Computed values

Compound  Symmetry  Case  Method  Remark  Energy difference ΔE with respect to the R3 ordered configuration [meV atom⁻¹]
Al3GaO6  R-3  R-3 order with 50% unlike pairs  PBE+D3(BJ)  doubtful: it includes the strain energy of another functional's geometry  3.193
ordered In0.5Ga1.5O3  No. 148  R-3 order with 50% unlike pairs  DFT (PBE)  -  8.146
ScGa3O6  No. 155  -  revPBE  doubtful: it includes the strain energy of another functional's geometry  2.864